Computed values

Zr15TiO32 in P1 by r²SCAN0 -> density 6.07 g/cm³, energy above competing phases 25 meV/atom
Cu3Ag4 in I4/mmm by r²SCAN+rVV10 -> density 10.16 g/cm³, energy above competing phases 53 meV/atom, cohesive energy 3.53 eV/atom, states at Fermi level 0.28 per eV per atom
CeCu6Si2 in P4/mmm by r2SCAN meta-GGA -> density 7.49 g/cm³, energy above competing phases 49 meV/atom, cohesive energy 4.37 eV/atom, states at Fermi level 0.51 per eV per atom
Mg3FeO4 in C2/m by r²SCAN+U+rVV10 -> density 4.22 g/cm³, energy above competing phases 9 meV/atom
ilmenite-type sodium niobate in R-3, without spin polarization by r²SCAN+rVV10 -> density 4.32 g/cm³, cohesive energy 6.06 eV/atom; vs lab value: NaNbO3 (orthorhombic, Pbcm): density = 4.55 g/cm³
Y2Cu2Pb in P4/mbm by r2SCAN meta-GGA -> density 7.88 g/cm³, energy above competing phases 65 meV/atom, cohesive energy 4.19 eV/atom, states at Fermi level 0.51 per eV per atom
La2SnI8 in C2/m by r²SCAN+rVV10 -> density 5.22 g/cm³, energy above competing phases 25 meV/atom, cohesive energy 3.55 eV/atom
La2Ni21B6 in Fm-3m by r2SCAN meta-GGA -> density 8.60 g/cm³, cohesive energy 5.16 eV/atom, states at Fermi level 0.542 per eV per atom
η-carbide W4Ni2C by r2SCAN meta-GGA -> density 16.15 g/cm³, energy above competing phases 2 meV/atom, cohesive energy 7.04 eV/atom, states at Fermi level 0.53 per eV per atom
SrNb4O6 in P4/mmm by r2SCAN meta-GGA -> density 6.54 g/cm³, energy above competing phases 5 meV/atom, cohesive energy 6.69 eV/atom, states at Fermi level 0.21 per eV per atom
CaZr2Ir2 in P4/mbm by r2SCAN meta-GGA -> density 9.95 g/cm³, energy above competing phases 122 meV/atom, cohesive energy 6.20 eV/atom, states at Fermi level 0.79 per eV per atom
HfTaN2 in Pbcm by r2SCAN meta-GGA -> density 14.55 g/cm³, energy above competing phases 100 meV/atom, cohesive energy 7.52 eV/atom, states at Fermi level 0.28 per eV per atom